DFT results

tetragonal Nb$_4$TaSb$_4$ (I4/m), (110) slab / RPBE / O adsorption energy (RPBE): -0.52 eV
sulvanite-type copper tantalum telluride, (100) slab / RPBE / O adsorption energy (RPBE): 1.18 eV / E$_{ads}$ of CO (RPBE): -1.16 eV / ΔE(*O) − ΔE(*CO) (GGA-RPBE): 2.34 eV
hexagonal V$_3$SiC$_2$ (P6$_3$/mmc), (10$\bar{1}$0) slab, slab: large / RPBE / O adsorption energy (RPBE): -0.946 eV
rhombohedral CuGeAsTe (R3m), (0001) slab / RPBE (remark: relaxed again to a volume 9% larger than its try's) / O adsorption energy (RPBE): 0.72 eV / E$_{ads}$ of CO (RPBE): -0.67 eV / ΔE(*O) − ΔE(*CO) (GGA-RPBE): 1.39 eV
trigonal Ga$_3$CoLu$_2$ (P$\bar{3}$m1), (01$\bar{1}$1) slab / RPBE / O adsorption energy (RPBE): -1.82 eV / E$_{ads}$ of CO (RPBE): -1.84 eV / ΔE(*O) − ΔE(*CO) (GGA-RPBE): 0.02 eV
tetragonal Al$_2$ZnHf (P4/mmm), (111) slab / RPBE / O adsorption energy (RPBE): -1.88 eV / E$_{ads}$ of CO (RPBE): -1.39 eV / ΔE(*O) − ΔE(*CO) (GGA-RPBE): -0.50 eV
Pt5ZnP (P4/mmm), (001) surface / RPBE / O adsorption energy (RPBE): 0.16 eV / C adsorption energy (RPBE): 2.09 eV / ΔE_C* − ΔE_O* (RPBE): 1.932 eV
orthorhombic Ta$_3$HfSi$_2$ (Fmm2) / RPBE (remark: −1.86 eV on another face) / O adsorption energy (RPBE): -2.503 eV